First-principles data

Task: estimate the DFT-r2SCAN result for a Ga atom (bonded to 4 O; 3.93 Å from the defect) at an O vacancy with one H 2.6 Å away (charge -1; as H on metal; the missing O was bonded to 2 In and 2 Zn; the metals nearest to the vacant site are In at 1.6 Å, In at 2.0 Å, Zn at 2.2 Å, Zn at 2.3 Å and Ga at 3.4 Å) in amorphous InGaZnO$_{4}$ with a low mass density of 5.24 g cm⁻³ (remark: not checked against measurements; a learned potential made the glass; metals trap two of the electrons, and in HSE06 such forms are almost never as stable as charge +1; without the cell's charged background, about 0.2 eV higher per unit of positive charge; with the core hole its sign may differ).
Answer: ΔE$_{B}$(Ga 1s, initial state) with respect to the pristine-film Ga average -0.16 eV and initial-state chemical shift of the Ga 1s XPS binding energy from the same atom's defect-free value -0.22 eV

Q: What does harmonic transition-state theory on rev-vdW-DF2 give for the reaction Al(dmap)(CH3)2* → Al(dmap)(CH3)* + CH3* on Al/Cu-terminated θ-CuAl2(101) (dmap: 1-dimethylamino-2-propoxide) (remark: this method missed its lab check on barriers; the surface itself rearranges)?
A: The base-10 logarithm of the forward reaction rate constant in s⁻¹ at 200 °C is 5.7, the base-10 logarithm of the forward reaction rate constant in s⁻¹ at 300 °C is 6.7, the base-10 logarithm of the forward reaction rate constant in s⁻¹ at 400 °C is 7.4, the log10 of the reverse rate coefficient in s⁻¹ per surface site at 300 °C, for unit coverages of the reacting species is 3.5 and the log10 of the reactive sticking probability at 300 °C is 0.0.

Q: What does DFT-r2SCAN give for an O atom (of a hydroxyl; neighbours Ga at 1.90 Å (which has 5 O), Zn at 2.02 Å (4 O); H at 0.973 Å; 0.97 Å from the defect) at interstitial H (charge +1; as a hydroxyl; nearest metals Ga at 2.4 Å, Ga at 2.4 Å, Zn at 2.5 Å, Zn at 2.6 Å and Zn at 2.9 Å) in amorphous Ga-Zn oxide (Ga:Zn = 1:1) (remark: such values missed their lab check; a learned potential made the glass)?
A: The ¹⁷O quadrupolar coupling constant C_Q is -5.57 MHz and the quadrupole asymmetry parameter η is 0.84.

Q: What does r²SCAN+rVV10 give for Ti-substituted Pbca Hf$_{0.25}$Zr$_{0.75}$O$_{2}$ (antipolar orthorhombic), Ti/(all cations) = 3.12% (zero stress, one Zr$_{24}$Hf$_{7}$TiO$_{64}$ special quasirandom structure (SQS))?
A: The effective coordination number of O is 3.4 and the average bond distance of O to its bonded neighbors is 2.139 Å.

Task: estimate the B2GP-PLYP-D3(BJ)//ωB97X-D3(BJ) result for e + Co(CF$_{3}$)(CO)$_{4}$ → CF$_{3}$ + Co(CO)$_{4}$+ + 2e (dissociative ionization, gas phase) (remark: not checked against measurements; a ground state's spin is unsure).
Answer: thermodynamic threshold (T = 0 K) 10.64 eV

Task: estimate the PBEsol ΔSCF on r²SCAN+rVV10 geometries result for a C atom (bonded to 3 H and In; C-In 2.11 Å) of intact adsorbed InMe3 on AlN(0001) with 3/4 ML of F (1 ML = one per top-layer Al atom) (at a coverage of 1.00/nm²) (remark: its lab check passed, but had no case like this; the slab has an unscreened polarization field; partly dissociated, with a bond stretched by over 18%; the slab's own field lowers the top's lines by roughly 0.55 eV against the substrate's; at best metastable, as a reacted form is lower; a bond of the surface opens).
Answer: C 1s binding energy (referenced to the vacuum level of the adsorbate-free surface, calibrated to one measured line) 290.75 eV

Task: estimate the PBEsol ΔSCF on r²SCAN+rVV10 geometries result for a surface Si atom (bonded to 3 Co and 2 Si, and to Cl of the adsorbate; level with the adsorbate-free surface's top heavy atom) beside reacted SnCl4 (split into Cl2Sn (on Co and Si) and 2 × Cl (on Co and Si)) on CoSi$_{2}$(111) (bare, Si-Co-Si termination) (at a coverage of 0.91/nm²) (remark: its lab check passed, but had no case like this; other products may be lower).
Answer: Si 2p3/2 core-level binding energy (CLBE, Fermi-level reference, aligned to one measured peak) 99.84 eV and Si 2p3/2 chemical shift referenced to the substrate's own Si 2p3/2 line 0.27 eV

Q: What does r²SCAN+rVV10//rev-vdW-DF2 give for the reaction CH3CH2I* → CH2CH2I* + H* on Ru(0001) precovered with 1.3 PhEt per nm² (1.59 nm² cell, PhEt: ethylbenzene) (remark: the same calculation in rev-vdW-DF2 missed its lab check on clean surfaces' barriers; a reactant or product has no intact minimum; the clean surface's cell may differ in width; the clean surface's value is doubtful; further bonds break past the saddle)?
A: The coverage-induced shift of the transition-state energy from its clean-surface value, both relative to the gas phase is 0.26 eV.

Q: What does HISS give for Al$_{\mathrm{Hf}}$-Al$_{\mathrm{Hf}}$ in m-hafnia (net spin moment: 2 μB for charge +2, 1 μB for charge +1) (remark: the same atoms are lower as another defect; from an extrapolated curve; such barriers missed their lab check, and real ones can be far lower)?
A: The E$_{b}$ (Marcus), electron capture, q = +2 is 2.42 eV.

Q: What does HISS give for Ti on Ga's site in beta-Ga2O3 in C2/m (on the Ga site with 6 O neighbours at a mean 2.00 Å, net spin 0 μB at charge +1 and 1 μB at charge 0) (remark: the host also self-traps holes; such values missed their lab check)?
A: The emission linewidth at 0 K for hole capture by the 0 charge state is 0.61 eV.

Q: What does HSE06 on r²SCAN geometries give for an O atom (bonded to 3 In at 2.09 to 2.10 Å) in indium gallium oxide (amorphous, 3 In per 1 Ga) (defect-free quenched configuration #7) (remark: such values missed their lab check; a learned potential made the glass)?
A: The ¹⁷O quadrupolar coupling constant C_Q is 3.92 MHz.

Q: What does transition-state theory on r²SCAN+rVV10 give for the reaction H2Se(g) → SeH* + H* (dissociative adsorption; SeH goes to the Ga atom and H to the As atom) at two bonded surface atoms (bare Ga and bare As) on clean GaAs(110) surface (1.35 nm² surface cell) (remark: this method missed its lab check on barriers)?
A: The log10 of the reaction rate per free site in s⁻¹ from the gas at 1 Torr and 400 °C is 2.9, the log10 of the reaction rate per free site in s⁻¹ from the gas at 1 Torr and 550 °C is 2.9, the log10 of the reaction rate per free site in s⁻¹ from the gas at 1 Torr and 700 °C is 2.8, the base-10 logarithm of the rate constant (s⁻¹) at 400 °C, with the adsorbed state as the initial state is 7.6, the base-10 logarithm of the rate constant (s⁻¹) at 550 °C, with the adsorbed state as the initial state is 8.6 and the base-10 logarithm of the rate constant (s⁻¹) at 700 °C, with the adsorbed state as the initial state is 9.3.

Q: What does DFT-r2SCAN give for a Zn atom (bonded to 4 O; 3.87 Å from the defect) at an O vacancy (charge 0; the missing O was bonded to 1 In and 2 Ga; nearest metals In at 1.2 Å, Ga at 1.6 Å, Ga at 3.2 Å, Ga at 3.3 Å and Ga at 3.4 Å) in a-In–Ga–Zn–O with cation ratio In:Ga:Zn = 1:4:1 (remark: such values missed their lab check; a learned potential made the glass; includes a lasting rearrangement of the glass)?
A: The ⁶⁷Zn quadrupole coupling constant (C_Q) is 27.8 MHz and the quadrupole asymmetry parameter η is 0.83.

Task: estimate the transition-state theory with Eckart tunneling on CCSD(T)//ωB97X-D3(BJ) result for the gas-phase reaction Hf(OH)$_{2}$I$_{2}$ + H$_{2}$O → Hf(OH)$_{3}$I + HI (remark: the same calculation in ωB97M-V missed its lab check on rates; its basis overbinds saddles with such heavy atoms, so the barrier is probably too low).
Answer: log₁₀[k$_{∞}$(100 °C)/(cm³ molec⁻¹ s⁻¹)] -16.7, log₁₀[k$_{∞}$(200 °C)/(cm³ molec⁻¹ s⁻¹)] -15.9, log₁₀[k$_{∞}$(300 °C)/(cm³ molec⁻¹ s⁻¹)] -15.4 and log₁₀[k$_{∞}$(400 °C)/(cm³ molec⁻¹ s⁻¹)] -15.0

Q: What does PBEsol on HSE06 geometries give for F$_{\mathrm{O}}$-Zn$_{\mathrm{Al}}$ in alpha-aluminum oxide in R-3c, no. 167 (charge -1, spin 1/2, about C1 symmetry, nucleus: O with 3 Al at 1.81 to 1.90 Å and 1 Zn at 1.93 Å, 1.93 Å from the atom with the most spin) (remark: this charge is never the stable one)?
A: The a$_{iso}$(¹⁷O) is -71.6 MHz, the ¹⁷O dipolar hyperfine coupling T (A∥ = a$_{iso}$ + 2T) is -6.32 MHz, the e²qQ/h for ¹⁷O is 1.83 MHz and the spin-up minus spin-down electron count in the atom's Voronoi cell is 0.047 electrons.

Task: estimate the DFT-HSE06 result for Al$_{\mathrm{Si}}$-Zr$_{\mathrm{Si}}$ in low quartz (silica) (charge 0, spin 1/2, about C1 symmetry, nucleus: O with 2 Si at 1.61 to 1.62 Å, 4.75 Å from the atom with the most spin) (remark: HSE06, which gave the structure, may spread the hole too far).
Answer: ¹⁷O A-tensor eigenvalue of smallest magnitude 3.57 MHz, oxygen-17 hyperfine interaction tensor eigenvalue with the middle absolute value 3.64 MHz, ¹⁷O A-tensor eigenvalue of largest magnitude -7.93 MHz and core-polarisation term of the isotropic ¹⁷O HFCC 3.15 MHz

Q: What does RPBE give for B4 Nb3 in Immm, no. 71 (remark: not checked against measurements)?
A: The Fermi surface area (both spin channels included) is 29.0 Å⁻², the ⟨v$_{F}$⟩ is 6.80 ×10⁵ m/s and the Fermi-level DOS per atom is 0.303 states/(eV atom).

Task: estimate the PBEsol on HSE06 geometries result for Co on B's site in BN in F-43m (charge +1, spin 1/2, about Cs symmetry, nucleus: N with 3 B at 1.56 to 1.57 Å and 1 Co at 1.75 Å, 1.75 Å from the atom with the most spin, mean of 2 alike).
Answer: isotropic ¹⁴N hfcc -1.25 MHz, ¹⁴N dipolar HFCC A$_{dip}$ (A∥ = A$_{iso}$ + 2A_dip) -1.22 MHz, ¹⁴N nuclear quadrupole coupling constant 1.76 MHz and spin-up minus spin-down electron count in the atom's Voronoi cell 0.002 electrons

Task: estimate the HSE06 on r²SCAN geometries result for an O atom (bonded to 3 In and 1 Ga; 3.71 Å from the defect) at interstitial H (charge -1; as a hydroxyl; nearest metals Zn at 2.4 Å, Zn at 2.6 Å, Ga at 2.7 Å, In at 2.7 Å and In at 3.0 Å) in amorphous In-Ga-Zn oxide (In:Ga:Zn = 3:2:1) (remark: such values missed their lab check; a learned potential made the glass; metals trap two of the electrons, and in HSE06 such forms are almost never as stable as charge +1; includes a lasting rearrangement of the glass).
Answer: ¹⁷O quadrupolar coupling constant C_Q 2.13 MHz

Q: What does harmonic transition-state theory on r²SCAN+rVV10//rev-vdW-DF2 give for the reaction SiH3Cl* → SiH3* + Cl* on Si-terminated C54-TiSi2(111) precovered with 3.9 (Cp) per nm² (surface cell area 1.82 nm²) (remark: the same calculation in rev-vdW-DF2 missed its lab check on clean surfaces' barriers; the layer has a lower arrangement that the search missed; the surface itself rearranges; DFT didn't follow the whole path)?
A: The base-10 logarithm of the forward reaction rate constant in s⁻¹ at 200 °C is -1.2, the base-10 logarithm of the forward reaction rate constant in s⁻¹ at 300 °C is 1.0, the base-10 logarithm of the forward reaction rate constant in s⁻¹ at 400 °C is 2.5 and the log10 of the unblocked reaction probability per gas-surface encounter at 300 °C (no blocking by the layer) is -11.1.

Task: estimate the HISS result for near-interface Si dangling bond (back bonds: 2 Si, 1 O) in HfSiO$_{4}$ on Si(001) (0.7 Å into the Si from interface 1, the upper (001) face of Si against HfSiO4, total charge 0, reaction: Si• + HCl → Si-Cl + H) (remark: one path at one site in one model; not checked against measurements).
Answer: asymptotic reaction energy (separated reactants to separated products) 0.55 eV

Task: estimate the DFT-r2SCAN result for Li$_{\mathrm{Ga}}$-S$_{\mathrm{N}}$ in GaN (gallium nitride) (net spin moment: 2 μB for charge +1, 1 μB for charge 0) (remark: one charge would lose its carrier to a band; from an extrapolated curve; such barriers missed their lab check, and real ones can be far lower).
Answer: hole capture barrier E$_{b}$ (classical, CCD, initial charge state q = 0) 0.10 eV and hole capture barrier from Marcus theory (initial charge state 0) 0.10 eV

Task: estimate the DFT-HSE06 result for an N vacancy with added H and F near the interface of Al2O3 on GaN(0001) (at a depth of 1.5 Å in GaN, measured from interface 1 between its Ga face (0001) and Al$_{2}$O$_{3}$) (remark: one site in one model; includes a wider rearrangement of the stack; an unsure charge correction; not checked against measurements).
Answer: E$_{b}$ (>0 bound, free-atom H and F reference), q = -3 conserved 7.54 eV

Task: estimate the rev-vdW-DF2 on r²SCAN+rVV10 geometries result for the reaction Si-Si + CH3OH → Si-OCH3 + H-Si of one molecule with one Si-Si bond in hydrogenated amorphous silicon (a-Si:H) containing 10% hydrogen (H$_{12}$Si$_{108}$ supercell) (lowest located in a site search for this bond type) (remark: barely checked against measurements; a learned potential made the glass; some cells of the glass have a lower form; probably about 0.2 eV too low, to judge by coupled cluster on molecules).
Answer: relative TS energy ΔE$_{TS}$ (w.r.t. the gas-phase reactant and guest-free glass) 0.43 eV

Q: What does r²SCAN on r²SCAN+rVV10 geometries give for the 2H polytype of WSe$_{2}$ (P63/mmc) with chlorine replacing 6.25% of the selenium (2.0×10²¹ dopant atoms per cm³) (ordered uncharged dopants in a bulk layered crystal, r2SCAN+rVV10-optimized lattice of the undoped material, spin-orbit effects ignored) (remark: not checked against measurements)?
A: The ratio of free-electron concentration to dopant concentration is 1.

Task: estimate the DFT (LDA) result for Lu-substituted polar orthorhombic HfO$_{2}$ with Lu on 6.25% of cation sites and 1.56% of the O sites vacant to compensate it (-2% biaxially strained (001) film, disorder represented by a single Hf$_{30}$Lu$_{2}$O$_{63}$ SQS, concerted polarization flip via Pbcm as the oxygens pass between cations from one side of their plane to the other) (remark: not checked against measurements).
Answer: polarization switching barrier 145.2 meV per formula unit, reaction energy of polarization switching, E$_{final}$ − E$_{initial}$, without dopant rearrangement 1.9 meV per formula unit and ½ΔP on switching, c-axis component 67.0 μC cm⁻²

Q: What does PBEsol on rescaled r²SCAN geometries give for TaN (tantalum nitride) in Fm-3m, no. 225 (remark: not checked against measurements)?
A: The bulk ballistic conductance per unit area along [001] at 300 K is 1.50 ×10¹⁵ S/m².

Q: What does harmonic transition-state theory on optB88-vdW//rev-vdW-DF2 give for the reaction Sc(Me-amd)Cp2* → Sc(Me-amd)(Cp)* + (Cp)* on Al/Sc-terminated Al3Sc(111) precovered with 2.5 CH3CH(CH2)CH3 per nm² (2.03 nm² cell, Me-amd: N,N'-dimethylacetamidinate) (remark: the same calculation in rev-vdW-DF2 missed its lab check on clean surfaces' barriers; the barrier may be far too high, as the path may not begin at the reactant's lowest pose; the barrier may be far too high, as the top wasn't joined to the reactant; no saddle, as the path falls straight to the products; may be too fast, as any rise to the separated fragments isn't counted)?
A: The base-10 logarithm of the forward reaction rate constant in s⁻¹ at 200 °C is -1.3, the base-10 logarithm of the forward reaction rate constant in s⁻¹ at 300 °C is 1.1 and the base-10 logarithm of the forward reaction rate constant in s⁻¹ at 400 °C is 2.8.

Task: estimate the LAK on r²SCAN geometries result for the O atom (of those within 4 Å) whose 1s level changes most at interstitial H (charge -1) in amorphous In-Ga-Zn oxide (In:Ga:Zn = 10:1:1) (remark: such values missed their lab check; a learned potential made the glass; some sites aren't minima in HSE06; some sites include a lasting rearrangement of the glass; most sites probably have a lower form).
Answer: average absolute quadrupolar coupling constant C_Q of O-17, 4 sites bonded to 4 In 1.79 MHz

Q: What does DFT-HSE06 give for an added F atom (bonded to 1 Si at 1.58 Å; 3.9 Å into the amorphous Si4O5N2 from the interface) at an O vacancy with added 2 F (charge 0; 1.5 Å into the amorphous Si4O5N2 from the interface) in a stack of Si$_{4}$O$_{5}$N$_{2}$ on (001)-oriented Si (remark: one small model of the interface)?
A: The ground-state F partial charge from intrinsic atomic orbitals is -0.54 e.

Q: What does r²SCAN on HSE06 geometries give for Mg on Hf's site next to Sr on Hf's site in HfZrO4 in Pc (polar orthorhombic phase, Hf and Zr in alternate (001) planes, charge -1, spin 1/2, about C1 symmetry, nucleus: Mg with 7 O at 1.92 to 2.31 Å, part of the defect, 2.13 Å from the atom with the most spin) (remark: this charge is never the stable one)?
A: The ²⁵Mg quadrupolar coupling constant C$_{Q}$ is -9.84 MHz and the spin-up minus spin-down electron count in the atom's Voronoi cell is -0.004 electrons.

Q: What does r²SCAN+rVV10 give for a short-circuited capacitor of tetragonal P4mm PbZr$_{0.5}$Ti$_{0.5}$O$_{3}$(001) with Co-terminated CoAl(001) electrodes (16 cation planes thick, ending in (Zr,Ti)O2 below and PbO above, ordered alloy, CsCl-type CoAl strained to fit the film, abrupt single-domain model, polarized away from the top interface) (remark: not checked against measurements; sensitive to spin; a band edge is near the Fermi level in r2SCAN+rVV10, so carriers may spill into the film)?
A: The D at the film center is 71.7 μC cm⁻².